Compound; Space group; Theory; Electron effective mass [m_e]
Cs₂RbAg₃Sb₂; R3̄m, no. 166; r²SCAN+rVV10; 0.43
Pd2MoO6; P42/mnm; r2SCAN; 0.63
NaCaCrH6; F-43m; r2SCAN; 1.90
AgCuSO₄; I4̄, no. 82; r2SCAN; 0.56
K2TiOSe2; C2/m; r²SCAN+rVV10; 8.90
Ag₂GeSeS₂; Cmc2₁, no. 36; r2SCAN; 0.16
CsScNpSe₅; Cmcm, no. 63; r²SCAN+rVV10; 11.00
LaCr₃(BO₃)₄ (lanthanum chromium borate); R32, no. 155; r²SCAN+U; 3.70
infinite-layer SrFeO2; P4/mmm; r²SCAN+U; 0.37
KSeO₂Cl; P2₁/m, no. 11; r2SCAN; 0.59
K3InV2O8; P-3m1; r2SCAN; 5.80
phenanthrene (C₁₄H₁₀); -; r²SCAN+rVV10; 5.00
Ca2LaTaO6; R-3; r2SCAN; 0.86
K2Li4BiSb; Pmm2; r²SCAN+rVV10; 0.24
NaBa₂AmO₆; Fm3̄m, no. 225; r2SCAN; 21.00
SrBr₂ (strontium bromide); Pnma, no. 62; r²SCAN+rVV10; 0.34